DFT results

Crystal; Symmetry; Case; Functional; Remark; Result
ZrTaCSn; P-3m1, no. 164; -; PBEsol; -; density of states within about 0.4 eV of the Fermi level 0.398 states/eV per atom
NbV2Ga2 (001); C2/m, no. 12; 14.5 Å slab; HSE06; doubtful: the cells may be in different spin or electronic states, so their differences needn't come from the stated change; work function 3.3 eV
YRu2Ga2C; P4/mmm; neutral Ga vacancy, 24-atom cell; r2SCAN; -; "mean outward shift of the defect site's first shell of neighbours 0.017 Å; largest shift of a host atom 0.102 Å"
La2TaN3O (100); Immm, no. 71; 7.9 Å slab; HSE06; -; electron affinity 1.5 eV
Hf3Ti7Ga3Sb3; P-62m, no. 189; neutral antisite titanium on the antimony sublattice, relative to the pure elements, supercell of 32 atoms; PET-OMat-S (machine-learned potential); -; defect formation energy 1.8 eV
La4MnOS6; P6_3mc, no. 186; fluorine-on-oxygen substitution, on 1 of 4 sublattice sites; HSE06; not the ground state; substitution energy 1.1 eV
Ca2Ir5B4; Fmmm; neutral Ir vacancy (site 3 of 3), 44-atom cell, from the pure elements; HSE06; doubtful: it includes the strain energy of another functional's geometry; defect formation energy 3.7 eV
Cs2TiBr5I; I4mm, no. 107; -; LDA; -; hole mass (harmonic mean over directions) 0.992 m_e